Simulation summary

Q: What does optB88-vdW on rev-vdW-DF2 geometries give for an ordered monolayer of the carboxylic acid C5H10O2 (R-COOH → RCOO* + ½ H2, R = butyl) on pristine Cu(100) (3.94 molecules per nm², 1 per cell) (remark: this kind of calculation missed its lab check; such changes were mostly too negative; noisy by about 0.05 eV)?
A: The work function change upon coating is -0.86 eV.

Task: estimate the r²SCAN+rVV10 on rev-vdW-DF2 geometries result for an ordered monolayer of the thiol C6H6S (R-SH → RS* + ½ H2, R = phenyl) on bare Mo(110) (4.09 molecules per nm², 2 per cell) (remark: this kind of calculation missed its lab check; such changes were mostly too negative).
Answer: work function change upon coating -1.80 eV

Task: estimate the optB88-vdW on rev-vdW-DF2 geometries result for an ordered monolayer of the amine C12H27N (R-NH2 → RNH2*, R = dodecyl) on bare monoclinic HfO2(001) (3.79 molecules per nm², 1 per cell) (remark: this kind of calculation missed its lab check; such changes were mostly too negative).
Answer: work function change upon coating (vacuum level shift, no band bending) -2.49 eV

Task: estimate the optB88-vdW on rev-vdW-DF2 geometries result for an ordered monolayer of the phosphonic acid C11H25O4P (R-PO(OH)2 → RPO3H* + H*, R = 11-hydroxyundecyl, H* on a surface anion) on anatase-type TiO2 with a clean exposed (101) plane (2.58 molecules per nm², 1 per cell) (remark: this kind of calculation missed its lab check; such changes were mostly too negative).
Answer: work function change upon coating (vacuum level shift, no band bending) -0.78 eV

Q: What does optB88-vdW on rev-vdW-DF2 geometries give for an ordered monolayer of the carboxylic acid C19H38O2 (R-COOH → RCOO* + H*, R = octadecyl, H* on a surface anion) on clean (001) surface of monoclinic WO3 (1.84 molecules per nm², 1 per cell) (remark: this kind of calculation missed its lab check; such changes were mostly too negative; protons moved, so the layer isn't quite the equation's product)?
A: The work function change upon coating (vacuum level shift, no band bending) is -1.29 eV.

Task: estimate the rev-vdW-DF2 result for an ordered monolayer of the carboxylic acid C13H10O2 (R-COOH → RCOO* + ½ H2, R = biphenyl-4-yl) on clean TiN(100) (3.2 molecules per nm², 2 per cell) (remark: this kind of calculation missed its lab check; such changes were mostly too negative).
Answer: work function change upon coating 0.11 eV

Q: What does r²SCAN+rVV10 on rev-vdW-DF2 geometries give for an ordered monolayer of the thiol C11H24S (R-SH → RS* + ½ H2, R = undecyl) on pristine W(110) (3.54 molecules per nm², 1 per cell) (remark: this kind of calculation missed its lab check; such changes were mostly too negative)?
A: The work function change upon coating is -1.85 eV.

Q: What does rev-vdW-DF2 give for an ordered monolayer of the amine C12H27N (R-NH2 → RNH2*, R = dodecyl) on bare (0001) surface of α-Al2O3 (2.56 molecules per nm², 1 per cell) (remark: this kind of calculation missed its lab check; such changes were mostly too negative)?
A: The work function change upon coating (vacuum level shift, no band bending) is -1.74 eV.

Task: estimate the rev-vdW-DF2 result for an ordered monolayer of the thiol C4H10S (R-SH → RS* + ½ H2, R = butyl) on pristine Co(0001) (4.76 molecules per nm², 1 per cell) (remark: this kind of calculation missed its lab check; such changes were mostly too negative).
Answer: work function change upon coating -1.90 eV

Q: What does BEEF-vdW on rev-vdW-DF2 geometries give for an ordered monolayer of the phosphonic acid C12H24F3O3P (R-PO(OH)2 → RPO3H* + H*, R = 12,12,12-trifluorododecyl, H* on a surface anion) on clean Cu2O(111) (3.23 molecules per nm², 1 per cell) (remark: this kind of calculation missed its lab check; such changes were mostly too negative; a non-stoichiometric surface may be more stable; includes a rearrangement of the surface)?
A: The work function change upon coating (vacuum level shift, no band bending) is 0.15 eV.

Task: estimate the r²SCAN+rVV10 on rev-vdW-DF2 geometries result for an ordered monolayer of the alkyne C6H10 (Si-H* + R-C≡CH → Si-CH=CHR*, R = butyl) on H/Si(111) (1 ML, on-top sites) (3.91 molecules per nm², 2 per cell) (remark: this kind of calculation missed its lab check; such changes were mostly too negative).
Answer: work function change upon coating (vacuum level shift, no band bending) -1.04 eV

Q: What does BEEF-vdW on rev-vdW-DF2 geometries give for an ordered monolayer of the aminosilane C8H21NSi (O-H* + R-SiMe2(NMe2) → O-SiMe2R* + HNMe2, R = butyl) on OH-terminated α-quartz SiO2(0001) with 9.7 geminal OH groups per nm² (1.95 molecules per nm², 2 per cell) (remark: this kind of calculation missed its lab check; such changes were mostly too negative)?
A: The work function change upon coating (vacuum level shift, no band bending) is -0.85 eV.

Task: estimate the optB88-vdW on rev-vdW-DF2 geometries result for an ordered monolayer of the alcohol C18H38O (R-OH → RO* + ½ H2, R = octadecyl) on pristine Ru(0001) (5.29 molecules per nm², 1 per cell) (remark: this kind of calculation missed its lab check; such changes were mostly too negative; noisy by about 0.05 eV).
Answer: work function change upon coating -2.11 eV

Task: estimate the r²SCAN+rVV10 on rev-vdW-DF2 geometries result for an ordered monolayer of the carboxylic acid C9H18O2 (R-COOH → RCOO* + ½ H2, R = octyl) on bare Ag(111) (5.56 molecules per nm², 2 per cell) (remark: this kind of calculation missed its lab check; such changes were mostly too negative).
Answer: work function change upon coating -0.21 eV